Computed values

[r²SCAN+rVV10 with spin–orbit coupling] substitutional defect Sn_Si in an unsupported MoSi2N4 sheet one monolayer thick (remark: such values missed their lab check): (0/-) defect level above the top of the valence band = 0.73 eV, (0/-) defect level below the bottom of the conduction band = 1.17 eV, ε(0/-1) − E_vac = -4.74 eV